First-principles data

With r2SCAN, we obtain for Zn4TeSe2S in #121 an electronic contribution to the dielectric constant of 6.58, an ε_ion of 3.14, an optical refractive index of 2.57, a birefringence δ of 0.012, a below-gap reflectance of 0.193 and an αe of 28.9 Å³ per formula unit.

Calculations on BaIn2(P2O7)2 in #15 with r2SCAN yield an electronic contribution to the dielectric constant of 2.76, an ε_ion of 7.00, an optical refractive index of 1.66, a birefringence δ of 0.024, a below-gap reflectance of 0.062 and an αe of 24.9 Å³ per formula unit.

With HSE06, we obtain for KHgF3 in #221 an electronic contribution to the dielectric constant of 2.42, an optical refractive index of 1.56, a birefringence δ of 0.000, a below-gap reflectance of 0.047 and an αe of 7.07 Å³ per formula unit.

Calculations on Cu2GeS3 in #36 with r2SCAN yield an electronic contribution to the dielectric constant of 10.3, an ε_ion of 2.15, an optical refractive index of 3.20, a birefringence δ of 0.229, a below-gap reflectance of 0.275 and an αe of 19.8 Å³ per formula unit.

Calculations on FeI2 in #12 with HSE06 yield an electronic contribution to the dielectric constant of 4.88, an optical refractive index of 2.21, a birefringence δ of 0.288, a below-gap reflectance of 0.142 and an αe of 13.1 Å³ per formula unit.

With r2SCAN, we obtain for LiBeBO3 in #2 an electronic contribution to the dielectric constant of 2.62, an ε_ion of 3.22, an optical refractive index of 1.62, a birefringence δ of 0.079, a below-gap reflectance of 0.056 and an αe of 4.23 Å³ per formula unit.

Calculations on ZrSnF6 in #67 with r2SCAN and r2SCAN+rVV10 (remark: has imaginary modes) yield an electronic contribution to the dielectric constant of 3.04, an optical refractive index of 1.74, a birefringence δ of 0.067, a below-gap reflectance of 0.074, an αe of 10.7 Å³ per formula unit and a maximum polar LO phonon wavenumber of 600 1/cm.

With HSE06, we obtain for Sr3P4 in #43 an electronic contribution to the dielectric constant of 7.81, an optical refractive index of 2.80, a birefringence δ of 0.358, a below-gap reflectance of 0.224 and an αe of 29.9 Å³ per formula unit.

With HSE06, we obtain for LiScS2 in #166 an electronic contribution to the dielectric constant of 5.77, an optical refractive index of 2.40, a birefringence δ of 0.274, a below-gap reflectance of 0.170 and an αe of 10.5 Å³ per formula unit.

With r2SCAN, we obtain for Ag2ZnScF7 in #44 (remark: has imaginary modes) an electronic contribution to the dielectric constant of 2.60, an optical refractive index of 1.61, a birefringence δ of 0.019, a below-gap reflectance of 0.055, an αe of 12.8 Å³ per formula unit and a maximum polar LO phonon wavenumber of 582 1/cm.

Calculations on Mg2CdSe3 in Cc with HSE06 yield an electronic contribution to the dielectric constant of 4.74, an optical refractive index of 2.18, a birefringence δ of 0.006, a below-gap reflectance of 0.137 and an αe of 21.3 Å³ per formula unit.

Calculations on Ba5Ta2O10 in #36 with HSE06 yield an electronic contribution to the dielectric constant of 3.74, an optical refractive index of 1.93, a birefringence δ of 0.051, a below-gap reflectance of 0.101 and an αe of 33.3 Å³ per formula unit.